DFT results

According to PBEsol, a (1 1 0)-oriented surface of tetragonal TaMoN (space group P4/nmm, tetragonal) (film 6.5 angstroms in thickness) has an E_surf of 2.65 J/m². At the MACE-MPA-0 (machine-learned potential) level, the Bi_{La}× defect (site 1 of 3) in tetragonal La₇Bi₃N₂ (space group I4/mmm, tetragonal) (vs. pure elements, 24 atoms/cell) shows an energy of formation of 0.10 eV. At the MACE-MPA-0 (machine-learned potential) level, the V_{Al}× defect in hexagonal Ga₂AlN₂P (space group P6₃mc, hexagonal) (vs. pure elements, 36 atoms/cell) shows an energy of formation of 4.64 eV. At the GAM level, the (001) surface of ScNiAl2 (space group Cmcm) (6.6 Å film) shows a density of states within about 0.2 eV of the Fermi energy of 0.834 states/eV per atom. At the LDA level, As substituting for Si in Ga2SiTe (space group I-42d) (1 in 8) (remark: doubtful: it includes the strain energy of another functional's geometry) shows a substitution energy E_sub of -0.12 eV. At the r2SCAN+SOC level, tetragonal Ti₉NbZn₂ (space group P4/mmm, tetragonal) shows a density of states within about 0.4 eV of the Fermi energy of 1.228 states/eV per atom. According to PBEsol, a (101)-oriented film of ScTa₂Ga₄ (~13 Å thick, indexed on the ordered crystal's axes, outermost Ga replaced by Al) has a workfunction of 4.61 eV. According to EAM (force field), a (1 1 0)-oriented surface of tetragonal Co₂NiCu₂ (space group I4mm, tetragonal) (film 5.2 angstroms in thickness) has an E_surf of 1.81 J/m². According to r2SCAN+SOC, the Nᵢ× defect in monoclinic Mg₇In (space group C2/m, monoclinic) (calculated in a cell of 32 atoms) has a density of states within about 0.4 eV of the Fermi energy of 0.374 states/eV per atom. According to LDA, AlInGa6Te4Se4 (space group P1) has an effective mass of electrons of 0.12 mₑ. At the AM05 level, triclinic GaSn₇Si₆Ge₁₀ (space group P1, triclinic) (far configuration) (remark: doubtful: it includes the strain energy of another functional's geometry) shows an E(pair) − E(isolated defects) of 0.103 eV. At the HSE06+D3(BJ) level, P substituting for O in MoOCl4 (space group I4) (1 in 4) shows a total spin moment per cell of 1 μB and a maximum local spin moment of 0.282 μB. At the optPBE-vdW level, orthorhombic AgSnSb (space group Pbca, orthorhombic) (remark: doubtful: it includes the strain energy of another functional's geometry) shows a heat of formation of 0.11 eV per atom. According to PBEsol, a (100)-oriented film of AuIn₃ (≈10 Å thick, In → Ag substitution at the outermost In sites) (remark: doubtful: the cells may differ in a second way, such as a distortion that only some of them made, so their differences needn't come from the stated change) has a density of states within about 0.2 eV of the Fermi energy of 0.508 states/eV per atom. According to r2SCAN, the V_{Au}× defect (site 2 of 2) in hexagonal SrAuAs (space group P6̄m2, hexagonal) (calculated in a cell of 36 atoms) has a density of states within about 0.4 eV of the Fermi energy of 0.117 states/eV per atom. At the r2SCAN level, orthorhombic CaPt₂In₇ (space group Fmmm, orthorhombic) shows an a-axis lattice constant of 6.543 Å, a lattice constant b of 6.545 Å and a c-axis length of 21.64 Å. According to PBEsol, a (0 1 0)-oriented surface of orthorhombic MnFe₂Ni₃ (space group Amm2, orthorhombic) (film 3.4 angstroms in thickness) has a workfunction of 4.48 eV. At the r2SCAN level, tetragonal RhCu₅ (space group P4/mmm, tetragonal) shows an a-axis lattice constant of 2.596 Å, a c-axis length of 10.61 Å, a D_calc of 9.771 g/cc, a mean nearest-neighbor separation of 2.526 Å and a separation of the closest pair of atoms of 2.510 Å. According to HSE06, the B_{Ge} defect in kesterite Cu₂ZnGeTe₄ (1 out of 4) (remark: doubtful) has a calculated widest band gap in the vicinity of the Fermi level of 0.660 eV. According to PBEsol, the N_{B} defect in tetragonal Mg₂Rh₅AlB₂ (space group P4/mbm, tetragonal) (1 out of 8) has a density of states within about 0.4 eV of the Fermi energy of 0.270 states/eV per atom. At the HSE03 level, the V_{Sn}× defect in a sheet of LiSnBr₃ (calculated in a cell of 20 atoms) (remark: doubtful) shows an electron affinity of 5.06 eV. At the WC level, a (110) film of Sr2MgAu (about 8 Å thick (on the ordered crystal's own axes), with Ag for the outermost Au) shows a calculated electronic band gap of 0.00 eV. At the r2SCAN+rVV10 level, a (101̄1)-oriented surface of rhombohedral Nb₇Ir₆ (space group R3̄m, rhombohedral) (film 13.4 angstroms in thickness) shows a workfunction of 4.51 eV. At the LDA level, the V_{Te}× defect (site 1 of 3) in triclinic Sc₅SbTe₅ (space group P1̄, triclinic) (calculated in a cell of 33 atoms) shows a density of states within about 0.4 eV of the Fermi energy of 0.608 states/eV per atom.